Compound; Symmetry; Case; Functional; Remark; Result
ordered Hf₀.₅Zr₀.₅O₂; No. 7; substitutional Ag impurity at the Hf site, polar orthorhombic phase, Hf and Zr in alternate (001) planes, charge 0, spin 1/2, about C1 symmetry, nucleus: O with 1 Ag at 2.06 Å, 2 Zr at 2.15 to 2.31 Å and 1 Hf at 2.19 Å, 2.64 Å from the atom with the most spin; HSE06; -; "isotropic ¹⁷O hyperfine coupling a -4.49 MHz; axial ¹⁷O hyperfine coupling b (A∥ = a + 2b) -2.98 MHz; quadrupole coupling eQVzz/h of ¹⁷O -5.07 MHz; field-gradient asymmetry η 0.21; net spin on the atom (in its Voronoi cell) 0.015 electrons; net s spin on the atom (in its PAW sphere) 0.001 electrons"
O-vacancy defect near the interface between SiO₂ and Si(001); -; 5.9 Å into the amorphous SiO2 from interface 1, total charge 0, reaction: Si-Si + HCl → Si-Cl + H-Si; HSE06; "one path at one site in one model; an end point may not be fully relaxed; may include a change elsewhere in the stack; not checked against measurements"; "energy of the initial state relative to the neutral site alone and HCl in the gas 0.63 eV; energy of the transition state relative to the neutral site alone and HCl in the gas 2.67 eV; energy of the final state relative to the neutral site alone and HCl in the gas 1.10 eV"
clean Rh(111); -; "surface Rh atom (bonded to 9 Rh, and to Mo of the adsorbate; level with the adsorbate-free surface's top heavy atom) beside intact adsorbed MoOCl4, coverage = 1.01/nm2"; RPBE ΔSCF on r²SCAN+rVV10 geometries; "its lab check passed, but had no case like this; at best metastable, as a reacted form is lower"; "core-level Rh 3d5/2 binding energy (from the Fermi level, calibrated to one measured line) 306.59 eV; core-level Rh 3d5/2 binding-energy shift (relative to the substrate's own line) -0.63 eV"
a-SiO₂ with 1.4 free OH/nm²; -; one impact of a neutral 25 eV Cl atom, normal incidence, impact line 0.34 Å from an O atom 0.6 Å below the top and 1.46 Å from a Si atom 1.2 Å below the top, slab at 0 K, at peak force on the projectile; r²SCAN molecular dynamics; "one trajectory, not a mean; a learned potential made the glass"; "force on the projectile 25.0 eV/Å; distance from the projectile to the nearest O atom 1.37 Å; kinetic energy of the projectile 10.80 eV"
gas-phase oxidative addition of HF to PtCl₂(CO)₂ to form PtHCl₂F(CO)₂; -; -; r²SCAN-D4//ωB97X-D3(BJ); "the same calculation in ωB97M-V missed its lab check on activation energies; a far lower saddle may exist"; activation enthalpy at 298 K (from separated reactants, singlet path) 264.9 kJ/mol
gaseous Ru(chd); -; name: (1,3-cyclohexadiene)ruthenium; binary-encounter-Bethe (BEB) theory on G0W0 levels//ωB97X-D3(BJ); not checked against measurements; "electron-impact ionization rate coefficient (Maxwellian electrons, kT = 2 eV) 2.8e-15 m³/s; electron-impact ionization rate coefficient (Maxwellian electrons, kT = 3 eV) 1.4e-14 m³/s; electron-impact ionization rate coefficient (Maxwellian electrons, kT = 5 eV) 5.8e-14 m³/s; electron-impact ionization rate coefficient (Maxwellian electrons, kT = 10 eV) 2.3e-13 m³/s"
reaction Si₃H₈* → SiH₃SiH₂* + SiH₃* on Si-terminated tetragonal MoSi₂(112) precovered with 9.7 CO per nm²; -; slab area 1.24 × 10⁻¹⁴ cm² per cell; harmonic transition-state theory on r²SCAN+rVV10//rev-vdW-DF2; "the same calculation in rev-vdW-DF2 missed its lab check on clean surfaces' barriers; the layer has a lower arrangement that the search missed; the surface itself rearranges; counts from the reactant's rearranged layer; may include a further rebuilding of the surface; only an estimate, as no saddle converged"; log10 of the reaction probability per collision from the gas (300 °C, if the layer doesn't block it) -24.4
ferroelectric o-phase (Pca21) Hf₀.₅Zr₀.₅O₂ (001) layer between two grounded Ti-terminated TiN (111) contacts; -; 8 cation planes thick, ordered alloy, rock-salt TiN strained to fit the film, single domain, polarization counted from cubic fluorite, with Ga in place of all the outermost cations and 1/2 O removed for each outermost cation at its top interface, polarized toward the top interface; r²SCAN+rVV10; "not checked against measurements; an interface reacted"; out-of-plane electric field in the film (negative if it opposes the polarization) 3.4 MV/cm
MgO; Fm-3m; vacancy of Mg, net spin 4 μB at charge +2 and 3 μB at charge +1; DD-r²SCAN; "the spin is unsure; such values missed their lab check"; "relaxation energy (charge +2, from the geometry of charge +1) 1.34 eV; Huang Rhys factor (charge +2, from the geometry of charge +1) 21; effective phonon energy (charge +2, along the +2/+1 configuration coordinate) 56 meV; relaxation energy (charge +1, from the geometry of charge +2) 1.37 eV; Huang Rhys factor (charge +1, from the geometry of charge +2) 20; effective phonon energy (charge +1, along the +2/+1 configuration coordinate) 62 meV"
amorphous oxide of In and Zn in the atomic ratio 1:2; -; "O atom (bonded to 3 In; 3.59 Å from the defect) at an O vacancy (charge 0; the missing O was bonded to 2 In and 2 Zn; nearest metals In at 1.5 Å, Zn at 1.9 Å, Zn at 2.4 Å, In at 2.5 Å and Zn at 2.9 Å)"; HSE06 on r²SCAN geometries; "such values missed their lab check; a learned potential made the glass; includes a lasting rearrangement of the glass"; quadrupole coupling C_Q of ¹⁷O 4.90 MHz
substitutional phosphorus on an niobium site in a-NbN; -; site-averaged; r²SCAN; a learned potential made the glass; "Bader charge of P 0.99 e; Bader volume of P 12.0 Å³; magnetic moment of P 0 μB; distance from P to its nearest atom 1.72 Å"
amorphous oxide of In and Zn in the atomic ratio 5:1; -; "Zn atom (bonded to 4 O; 3.07 Å from the defect) at an O vacancy (charge +2; the missing O was bonded to 2 In and 1 Zn; nearest metals Zn at 2.3 Å, In at 2.3 Å, In at 2.5 Å, Zn at 3.0 Å and Zn at 3.1 Å)"; r²SCAN; "not checked against measurements; a learned potential made the glass; without the cell's charged background, about 0.2 eV higher per unit of positive charge; with the core hole its sign may differ"; "initial-state Zn 1s binding-energy shift (relative to its element's mean in the defect-free film) -0.29 eV; initial-state Zn 1s binding-energy shift (relative to the same atom without the defect) -0.04 eV"
amorphous oxide of Ga and Zn in the atomic ratio 1:5; -; O atom (bonded to 1 Ga and 3 Zn at 1.89 to 2.01 Å), no defects, quench #5; r²SCAN with semicore states; "such values missed their lab check; a learned potential made the glass"; quadrupole coupling C_Q of ¹⁷O 2.79 MHz
Ir; No. 225; freestanding 5.12 nm (111) film, 23-atomic-layer-thick film; r²SCAN; -; "relaxed interlayer spacing (layers 1 and 2 from the top) 2.173 Å; relaxed interlayer spacing (layers 2 and 3 from the top) 2.211 Å; relaxed interlayer spacing (layers 3 and 4 from the top) 2.233 Å"
an O vacancy with added H near the interface of amorphous HfO2 on amorphous Al2O3; -; 1.9 Å into the amorphous HfO2 from interface 1; r²SCAN; "one site in one model; the defect moves or rebonds away from this site; a lower structure may be missing; the passivant doesn't stay bonded at the defect; a nearby site is lower; a lower state of another sort isn't counted; includes a wider rearrangement of the stack; not checked against measurements"; binding energy (positive if bound) relative to a free H atom (Fermi level at the VBM of amorphous HfO2) 3.15 eV
interstitial H in amorphous In-W-Zn oxide (In:W:Zn = 3:1:2); -; mean over samples; r²SCAN + transition-state theory; "a learned potential made the glass; the activation energy is too high, to judge by measurements on In-Ga-Zn oxides"; activation energy of the defect's diffusivity (charge +1, 100 to 400 °C) 1.18 eV